Formula; Symmetry; System; Functional; Remark; Result
SiO2(101) (α-cristobalite, 4.9 single silanols/nm²); -; reaction O-H* + TiCp(OMe)3 → O-Ti(C5H5)(OMe)2* + MeOH (first ligand exchange), simulation cell of area 1.63 nm²; r2SCAN+rVV10; not checked against measurements; "ΔE_ads of the pre-reaction complex (negative when bound) -1.36 eV; reaction energy with reactants and products at infinite separation -0.79 eV; E_rxn at the preferred site among those considered (non-interacting reactants to non-interacting products) -1.03 eV; ΔE (separated reactants → adsorbed products, before desorption) -1.50 eV; desorption energy E_des of the gaseous product 0.70 eV"
Si-O bond cleavage of the [SiF3-OAl(OH)3]⁻ cluster (model of Al silicate) by OH⁻ (aq); -; associative pathway, 3 additional explicit waters, etchant concentration 1 mol/L; LC-ωPBE-D3(BJ)/SMD//B3LYP-D4; "this method missed its lab check; continuum solvation is poor at so high a charge; includes the metal's uptake of water; the metal may hold too few waters; forms with a further bridge, which can be much lower, were left out"; "G_rel of the reactant complex (RC) at 25 °C, with the infinitely separated reactants set to zero 25.0 kJ/mol; Gibbs free energy of the first intermediate (adduct) relative to the separated reactants at 25 °C 42.6 kJ/mol; Gibbs energy ΔG of the 2nd intermediate (addition complex) relative to the infinitely separated reactants at 25 °C -37.3 kJ/mol; Gibbs free energy of TS3 (2 H transfers) relative to the separated reactants at 25 °C 22.9 kJ/mol; G_rel of the 3rd intermediate (adduct, T = 25 °C, zero at isolated reactants) 7.9 kJ/mol; ΔG‡ of TS4 measured from the separated reactants (Si–O bond-forming step, 25 °C) 33.2 kJ/mol"
Si0.5Ge0.5(100)-(2×1) with one H on each dimer atom, then O added at 6.5 per nm²; -; recoil ejection of SiO from the surface, kick along the outward normal to the group SiO as a whole with ligands that it shared with its neighbours, which has 2 Si-Si, 1 Si-Ge and 1 O-Si bonds to the surface and whose Si lies 3.56 Å below the highest atom, 1.22 nm² cell at 0 K, one trajectory after a recoil of 11.18 eV; r2SCAN molecular dynamics; -; "height gain of the SiO after 7.82 fs 0.53 angstrom; height gain of the SiO after 16.11 fs 1.02 angstrom; height gain of the SiO after 26.53 fs 1.52 angstrom; height gain of the SiO after 40.03 fs 2.03 angstrom; height gain of the SiO after 55.03 fs 2.52 angstrom; height gain of the SiO after 71.53 fs 3.04 angstrom"
H2O2 oxidation of the Si-Si bond in SiH3-SiH3, a cluster model of silicon, in water; -; cluster-continuum, 1 added explicit waters, etchant at 1 M, single-step oxidative path; PBE0-D3(BJ)/SMD//B3LYP-D4; this method missed its lab check; "G_rel of the reactant complex (RC) at 25 °C, with the infinitely separated reactants set to zero 27.4 kJ/mol; ΔG_TS relative to separated reactants, 2 Si-O bond formations, Si-Si scission and O-O scission, 25 °C 130.7 kJ/mol; ΔG(separated reactants → product complex) at 25 °C -454.5 kJ/mol"
amorphous In-Ga-Zn oxide (In:Ga:Zn = 1:3:2); -; "O atom (bonded to 1 In, 2 Ga and 1 Zn; 3.58 Å from the defect) at interstitial H (charge +1; as a hydroxyl; nearest metals Zn at 2.3 Å, Ga at 2.3 Å, Zn at 2.8 Å, Ga at 2.9 Å and Ga at 3.0 Å)"; LAK on r2SCAN geometries; "such values missed their lab check; a learned potential made the glass; includes a lasting rearrangement of the glass"; C_Q (e²qQ/h) of ¹⁷O -1.38 MHz
(111)-oriented Si slab with one Si-H bond per top atom, to which 5.2 HCl per nm² is then added; -; recoil ejection of SiHCl2 from the surface, individual trajectory after a 4.954 eV surface-normal kick toward the vacuum on SiHCl2 as a whole, linked to the slab by 1 Si–Si bond, its Si located 2.82 Å below the uppermost atom, 1.15 nm² cell at 0 K; r2SCAN molecular dynamics; -; "magnetisation integrated within the SiHCl2 group's atomic spheres at t = 346.19 fs 0.47 μB; magnetisation integrated within the SiHCl2 group's atomic spheres at t = 477.92 fs 0.47 μB"
Cl-adsorbed β-Si3N4(0001) (rearranged, initially bare, 5.3 atoms/nm²); -; reaction Cl(g) → Cl(surface), cell area 1.50 nm²; HSE06//r2SCAN+rVV10; "not checked against measurements; a rebuilt layer, which a real surface needn't reach; its edge-sharing tetrahedra may be unusually reactive"; mean differential reaction energy over the range from zero to this coverage -3.44 eV
hydroxylated α-Al2O3(0001), with 5.1 terminal OH and 5.1 bridging OH per nm²; -; reaction O-H* + WF6 → O-WF5* + HF (first ligand exchange), 1.37 nm² cell; r2SCAN+rVV10; "this method missed its lab check on barriers; a lower path may exist"; "activation energy E_a measured from the adsorbed state 0.84 eV; barrier height measured from the separated reactants -0.22 eV; transition-state energy relative to the adsorbed products 1.49 eV; overall activation energy (maximum energy increase from any state to any later state, including desorption) 1.05 eV"
amorphous oxide of In and Zn in the atomic ratio 5:1; -; "In atom (bonded to 5 O; 3.49 Å from the defect) at an O vacancy with one H 2.8 Å away (charge -1; as H on metal; the missing O was bonded to 2 In and 1 Zn; the metals nearest to the vacant site are In at 1.8 Å, Zn at 1.9 Å, In at 2.5 Å, Zn at 2.7 Å and In at 3.6 Å)"; HSE06 on r2SCAN geometries; "such values missed their lab check, which had only other elements; a learned potential made the glass; it may ionize in a larger cell; metals trap two of the electrons, and in HSE06 such forms are almost never as stable as charge +1"; ¹¹⁵In quadrupole coupling C_Q (eQV_zz/h) -137 MHz
β-Ga2O3; C2/m; Li–Zn defect pair (Li_Ga–Zn_Ga), global-minimum configuration found for each charge state; HSE06; not checked against measurements; "trap level E_t − E_v (−/0) 1.63 eV; ∂(ε(0/-1) − E_VBM)/∂P -5 meV/GPa; pressure derivative of the (0/-1) level depth below the conduction-band minimum 51 meV/GPa"
solid Li(hmds)(C5H13NO) (C5H13NO has SMILES COCCN(C)C); -; molecular crystal, sp. gr. P21/c, Z_prim = 4, one ordered configuration of the disordered crystal; r2SCAN-D4//rev-vdW-DF2; the same calculation in rev-vdW-DF2 missed its lab check on differences between like compounds; "vibrationless sublimation energy Δ_subE at 0 K 104.6 kJ/mol; sublimation enthalpy at 298 K from the static energy with a −2RT correction 99.7 kJ/mol; D4 term of the sublimation energy excluding zero-point and thermal effects 60.9 kJ/mol"
the reaction Al(MeCp)Cl2* → AlCl2* + (MeCp)* on Al-terminated D023-ZrAl3(110); -; -; r2SCAN+rVV10//rev-vdW-DF2; the same calculation in rev-vdW-DF2 missed its lab check; "E_TS − E_IS, with the adsorbed reactant as initial state 0.46 eV; transition-state energy relative to the gas-phase reactant -1.90 eV"
Al vacancy near the interface of Si3N4 on the polar faces of Al0.25Ga0.75N; -; 3.2 Å into the Al0.25Ga0.75N from interface 1, the metal face, (0001), of Al0.25Ga0.75N against Si3N4, at a site bonded to 4 N, Fermi level at the VBM of Al0.25Ga0.75N, against fcc Al; HSE06; "one site in one model; a nearby site is lower; a lower state of another sort isn't counted; the defect moves or rebonds away from this site; a hybrid's energy for a metal is a doubtful reference; not checked against measurements"; formation energy of the defect with charge q = -3 14.86 eV
aqueous reaction of H2F3⁻ with the borosilicate glass model cluster Si(OH)3-OB(OH)3⁻ to break the Si-O bond; -; associative pathway, 3 additional explicit waters, etchant concentration 1 mol/L; LC-ωPBE-D3(BJ)/SMD//B3LYP-D4; "this method missed its lab check; the change with temperature is unreliable; continuum solvation is poor at so high a charge"; lg(k/s⁻¹) per bond from Eyring theory at 80 °C and c(etchant) = 1 mol/L 3.4
Ru-site Bi in amorphous Ru72B28; -; site average; r2SCAN; "this method missed its lab check; a learned potential made the glass; other atoms move most in some hops; some hops end in hardly any well; some hops differ from the host atom's; only 1 site gave a value; sites were chosen for an easy hop of the host's atom"; vacancy-mechanism activation energy referenced to Ru self-diffusion, ΔE_m − E_b with E_b positive for attraction -2.10 eV
cubic diamond (C); -; Ge–H defect pair (Ge_C–H_i), net magnetization 0 μB (q = +1), 1 μB (q = 0); DD-r2SCAN; "it has rearranged away from the named sites; the pair isn't bound at some charges; such values missed their lab check"; "reorganisation energy λ for q = +1, starting at the q = 0 equilibrium geometry 0.17 eV; electron–phonon coupling strength (Huang–Rhys factor) in charge state +1, from the geometry of charge state 0 2.8; effective harmonic phonon energy of the q = +1 potential energy curve in the +1/0 configuration coordinate diagram 63 meV; reorganisation energy λ for q = 0, starting at the q = +1 equilibrium geometry 0.52 eV; electron–phonon coupling strength (Huang–Rhys factor) in charge state 0, from the geometry of charge state +1 5.2; effective harmonic phonon energy of the q = 0 potential energy curve in the +1/0 configuration coordinate diagram 101 meV"
the reaction AlH(acac)* → Al(acac)* + H* on Al-terminated Ni2Al3(10-11); -; acac: acetylacetonate; optB88-vdW//rev-vdW-DF2; this method puts whole depositions too far uphill; ΔE_r (each adsorbed species calculated separately) 0.28 eV
single Ta adatom on 1L-WS2; -; -; transition-state theory on r2SCAN+rVV10; "this method missed its lab check on barriers; the adatom is metastable, as it's lower once it enters or rearranges the surface"; "Γ_hop per path in the easiest direction at 25 °C 9.0 s⁻¹; Γ_hop per path in the easiest direction at 100 °C 2100 s⁻¹; Γ_hop per path in the easiest direction at 250 °C 1.1e+06 s⁻¹; Γ_hop per path in the easiest direction at 400 °C 3.5e+07 s⁻¹"
O₂Si-back-bonded Si dangling bond near the SiO2/Si(110) interface; -; 1.4 Å into the amorphous SiO2 from interface 1, total charge 0, reaction: Si-H + HCl → Si-Cl + H2; r2SCAN + harmonic transition-state theory; "one path at one site in one model; only H's modes are counted; no tunnelling; not checked against measurements"; "k_H/k_D for the forward reaction at 125 °C 2.0; k_H/k_D for the forward reaction at 400 °C 1.7"
TaC; Fm-3m; one He atom captured by the C monovacancy, He coordinated by 3 Ta and 3 C; RPBE on rescaled r2SCAN geometries; not checked against measurements; "vacancy trapping energy of interstitial helium neglecting zero-point energy (positive when trapping is favorable) 2.06 eV; trapping energy of interstitial helium at the vacancy (positive if trapping is favourable, including r2SCAN zero-point energy) 2.11 eV"
aqueous oxidation of the Si-Si bond of SiH3-SiH3 (a cluster model of silicon) by H2O2 with HCl; -; extra explicit H2O: 3, etchant: 1 M and preassociated, oxidation: multistep; ωB97M-V/C-PCM//B3LYP-D4; "this method missed its lab check; the vibrations don't confirm a saddle"; "Gibbs free energy barrier at 25 °C (largest rise from the reactants or any preceding minimum) 145.5 kJ/mol; log10 of the Eyring rate constant per bond (s⁻¹) at 25 °C and 1 M preassociated etchant -12.7"
an O vacancy near the interface of amorphous Al2O3 on ZnO(11-20); -; 0.5 Å into the amorphous Al2O3 from interface 1, at a site bonded to 2 Al + 1 Zn; HISS; "one site in one model; shallow levels aren't counted; a lower structure may be missing"; stable charge state across the ZnO band gap 2 e
clean copper (110) surface; -; ordered monolayer of the amine C6H7N (R-NH2 → RNH2*, R = phenyl), 3.72 × 10¹⁴ molecules/cm², 1 per cell; rev-vdW-DF2; this kind of calculation missed its lab check; monolayer thickness (top atom of the uncoated surface to top atom of the molecules, excluding H) 5.2 angstrom
surface reaction WO2Cl2(ads) + BH2(ads) → WO2Cl(ads) + BH2Cl(ads) on W(110); -; -; non-spin-polarized r2SCAN+rVV10//rev-vdW-DF2; "the same calculation in rev-vdW-DF2 missed its lab check; these minima needn't be the lowest"; "forward E_b with the local minimum just ahead of the TS on the path as initial state 1.130 eV; reverse barrier height measured from the first local minimum past the saddle point 0.055 eV"